compound & case & functional & As Bader charge q (ground state) [e] & As Bader charge variation ΔQ with respect to the perfect lattice [e] \\
\hline
GaAs & Rh at the Ga position (Rh$_{\mathrm{Ga}}$), charge +2, atom: As with 1 Rh at 2.37 Å and 3 Ga at 2.52 Å, 2.4 Å from the defect & DFT (r2SCAN) & -0.38 & 0.29 \\